{"compound": "amorphous oxide of In and Zn in the atomic ratio 1:2", "system": "interstitial H (charge -1)", "method": "DFT-r2SCAN", "remark": "not checked against measurements; a learned potential made the glass; without the cell's charged background, about 0.2 eV higher per unit of positive charge; with the core hole its sign may differ; some sites may ionize in a larger cell; some sites aren't minima in HSE06; some sites include a lasting rearrangement of the glass; most sites probably have a lower form", "initial-state ΔEB(O 1s) (mean for the defect's O neighbors within 4 Å, referenced to the same atoms in the defect-free cell, averaged over 8 sites) [eV]": -0.11, "minimum over 8 defect sites of the mean initial-state O 1s core-level binding-energy shift of O atoms within 4 Å of the defect, relative to the same atoms without the defect [eV]": -0.29, "initial-state O 1s binding energy shift (averaged over O atoms within 4 Å of the defect, relative to the same atoms in the defect-free structure, maximum of 8 sites) [eV]": 0.02}
{"compound": "elemental tantalum", "space_group": "Im-3m", "system": "vanadium on a lattice site", "method": "DFT-PBEsol", "solute local moment [μ_B]": 0.0, "defect-induced change in total magnetic moment [μ_B]": 0.0}